DFT results

| compound | symmetry | functional | result |
|---|---|---|---|
| K5CuAs2 | P63/mmc | r2SCAN+rVV10 | pressure coefficient of the band gap dE_g/dP 111 meV/GPa; calculated band gap volume deformation potential -2.17 eV; calculated logarithmic volume derivative of the minimum direct bandgap -2.63 eV; bulk modulus B 19.6 GPa |
| V3MoRh6 | P21/m | DFT-r2SCAN | density of states at the Fermi level 0.80 per eV per atom |
| Cs4(O2)F3 | C2/c | r2SCAN+rVV10 | electron band mass 22.00 m0 |
| Y4AgSeS2 | P2/m | DFT-r2SCAN | silver electric field gradient (V_zz) -5.86 ×10²¹ V/m²; Ag-site field-gradient asymmetry parameter 0.43; selenium electric field gradient (V_zz) 3.19 ×10²¹ V/m²; Se-site field-gradient asymmetry parameter 0.51 |